First-principles data

[PBE] titanium dioxide in P21/c, No. 14, constrained to the ZrO2 lattice: average nearest-neighbour interatomic distance = 1.827 Å, average distance from the Ti site to its 7 nearest neighbors = 2.221 Å
[PBEsol] Al3P2As in P3m1, No. 156, +1.5% [0001] uniaxial strain, lateral dimensions fixed: average nearest-neighbour interatomic distance = 2.399 Å, distance from aluminum to the closest atom in its first coordination shell = 2.390 Å, longest Al bond length in the first coordination shell = 2.478 Å